Computed values

V2PdHgS4 (P312) by MS-B86bl -> density of states within about 0.4 eV of the Fermi level 0.418 states/eV per atom
RaCaScPO<sub>6</sub> (F-43m, #216), on the lattice of RaCaScSbO6 by HSE06 -> calculated band gap 4.5 eV
Li<sub>2</sub>SnGeSe<sub>4</sub> (I-42m, #121) by DD-PBE0 -> calculated smallest direct gap 1.915 eV
TaTi<sub>3</sub>Si<sub>4</sub>C<sub>8</sub> (R3m, #160), at 8 GPa by PBEsol -> density of states within about 0.4 eV of the Fermi level 0.176 states/eV per atom
Ni<sub>3</sub>In<sub>2</sub>Bi (P-6m2, #187) by HSE06 -> calculated band gap 0.0 eV
LuNiPb (P6<sub>3</sub>mc, #186), at 8 GPa by TM -> density of states within about 0.2 eV of the Fermi level 0.649 states/eV per atom
AgCdSbS<sub>4</sub> (C2, #5), I-4 order by r2SCAN -> volume 27 Å³/atom
Mg<sub>5</sub>Hg<sub>2</sub>Se<sub>3</sub>Te<sub>4</sub> (R3m, #160) by vdW-DF -> mean electron mass 0.11 m_e
LaAg<sub>2</sub>O<sub>4</sub> (I4<sub>1</sub>/a, #88), +1.5% biaxial strain in the (001) plane by HSE06 -> calculated band gap 0.0 eV
Ti<sub>2</sub>Cu<sub>3</sub> (P4/nmm, #129), +1.2% biaxial strain in the (001) plane by MACE-MPA-0 (machine-learned potential) -> energy relative to the unstrained cell 2.310 meV/atom, mean in-plane stress, positive in tension 2.247 GPa
Ir3Co (C2/m), spins parallel by LDA (remark: doubtful) -> volume 13 Å³/atom
MgHfZnCd (Pmmm) by SG4 -> density of states within about 0.4 eV of the Fermi level 0.429 states/eV per atom
CuCoAl<sub>2</sub> (P4/mmm, #123) by WC -> density of states within about 0.2 eV of the Fermi level 0.527 states/eV per atom, mean Fermi velocity 4.689 10⁵ m/s
Ni<sub>3</sub>Cu (Pmmn, #59) by PBEsol -> bulk modulus 213 GPa
Si<sub>5</sub>GeSn<sub>4</sub> (R3m, #160) by PET-MAD-S 1.6 (machine-learned potential) -> bulk modulus 61 GPa
V9Cu (Cmmm) by SCAN -> density of states within about 0.2 eV of the Fermi level 1.376 states/eV per atom
Nb<sub>2</sub>WSiGe<sub>5</sub> (C2, #5) by HSE06 -> energy of formation -0.3 eV/atom
HgCoC<sub>4</sub>N<sub>4</sub>Se<sub>4</sub> (I-4, #82), -1.6% biaxial strain in the (001) plane by HSE06 (remark: doubtful: the k-points may have missed a band edge, or a crossing of bands) -> calculated band gap 3.2 eV
Pt2CuZn (Cmmm) by PBEsol (remark: without LO-TO splitting) -> top optical phonon 238 cm-1
Nb2Mn3Au (P63/mmc) by PBEsol -> elastic constant C33 397.7 GPa, elastic constant C44 91.56 GPa, Poisson's ratio (Hill average) 0.315, longitudinal speed of sound in a polycrystal 5.940 km/s, transverse speed of sound in a polycrystal 3.090 km/s, elastic Debye temperature 429.5 K
ScTiNb<sub>2</sub>Si<sub>2</sub> (Ima2, #46) by HSE06 -> calculated band gap 0.0 eV
Mn3SnN (Cmcm) by HISS (remark: doubtful: it relaxed to a cell whose proportions differ from the given one's by over 8%) -> calculated band gap 0.0 eV
Ti<sub>2</sub>AsPSe<sub>8</sub> (C2/m, #12), -1.2% biaxial strain in the (001) plane by LDA -> calculated band gap 0.0 eV
zirconium(IV) molybdate (C2/m, #12), +1.6% uniaxial strain along [001] by RS-DDH -> calculated band gap 4.9 eV